| Compound | Space group | System | Theory | Density of states within about 0.4 eV of the Fermi energy [states/eV per atom] |
|---|---|---|---|---|
| Ta4W3Mo4 | C2/m | neutral W-site vacancy (V_{W}) (next to 4 Mo, 2 Ta and 2 W), 44-site supercell | HSE06 | 0.515 |